- Sr4Zr3PbO12 (space group Im-3m): hybrid DFT (HSE06) (remark: doubtful) hole mass (harmonic mean over directions) 1.243 m_e